First-principles data

With LDA, we obtain for the (100) surface of NiAuSn2 in Pmmn (7.7 Å film) a density of states N(E) averaged over approximately EF ± 0.2 eV of 0.568 states/eV per atom.

With optB88-vdW, we obtain for the (10-10) surface of BaCu2Si in P63/mmc (7.2 Å thick film) (remark: doubtful) a density of states N(E) averaged over approximately EF ± 0.2 eV of 0.295 states/eV per atom.